compound, case, method, remark, energy of the transition state relative to the gas-phase reactant [eV]
scission of surface-bound Rh(CH2CHCH2)3 into surface-bound Rh(CH2CHCH2)2 and CH2CHCH2 on Rh(111) predosed with O to 5.1 atoms/nm², supercell area of 1.57 nm², rev-vdW-DF2, "this method missed its lab check on clean surfaces' barriers; any barrier to entering the layer is left out; only an estimate, as no saddle converged", -0.79
the reaction Ru(EtCp)(dmpd)* → Ru(cyclo[C(CHCH3)CHCHCHCH])(dmpd)* + H* on Ru(0001) precovered with 5.0 O per nm², "1.59 nm² cell, dmpd: 2,4-dimethylpentadienyl", RPBE//rev-vdW-DF2, "the barrier may be too high, as the path starts above the reactants' lowest state; any barrier to entering the layer is left out", 1.58
reaction Mo(C6H6)2* → Mo(cyclo[CCHCHCHCHCH])(C6H6)* + H* on Mo(110) precovered with 1.7 C6H6 per nm², supercell area of 1.75 nm², optB88-vdW//rev-vdW-DF2, the same calculation in rev-vdW-DF2 missed its lab check on clean surfaces' barriers; any barrier to entering the layer is left out, -0.66